First-principles data

We ran PBEsol on the step along [011] on the Al-ended (100) surface of RuAl (space group Pm-3m) (unreconstructed, one layer high, from the vicinal (5 -1 1) surface with terraces 10.5 Å wide, second lowest-energy edge termination in PBEsol at midway chemical potentials, whose least coordinated atom is Al with 4 neighbours, with 1 more Al atom per period than the crystal and its terraces would have) (remark: such dipoles came out smaller than the few measured ones) and found that its step-induced dipole moment μ per edge repeat (μ > 0 lowers the work function) is -0.629 D.
We ran rev-vdW-DF2 on tetragonal NbO2 (space group I41/a, No. 88) (remark: not checked against measurements) and found that its Gibbs energy of formation, harmonic approximation, 200 °C, O2 pressure 1 bar, from solid Nb is -2.392 eV/atom, its Gibbs energy of formation, harmonic approximation, 300 °C, O2 pressure 1 bar, from solid Nb is -2.330 eV/atom and its Gibbs energy of formation, harmonic approximation, 400 °C, O2 pressure 1 bar, from solid Nb is -2.268 eV/atom.